DFT results

formula  symmetry  system  method  remark  energy relative to the I41/amd structure [meV/atom]
tetragonal SiO₂ (silica)  I4₁/amd, No. 141  anatase-type starting geometry  hybrid DFT (HSE06)  doubtful: it includes the strain energy of another functional's geometry  210.2
CeSn  Pm-3m  -  MACE-MPA-0 (machine-learned potential)  -  55.49
tetragonal ordered Hf₀.₅Zr₀.₅O₂  I4₁/a, No. 88  -  DFT-PBEsol  -  -21.93
LiFeSe2  R-3m  -  SevenNet-0 (machine-learned potential)  -  -44.89